First-principles data

[GGA-PBE] SrHfRu2Si2 (P4mm), neutral antisite Si on the Ru sublattice (Si_Ru), 24-atom cell, μi = μi(pure element): formation energy E_f = 1.39 eV
[r²SCAN] Ti2BC (P2_1/m): mean atomic volume = 10.5 A^3/atom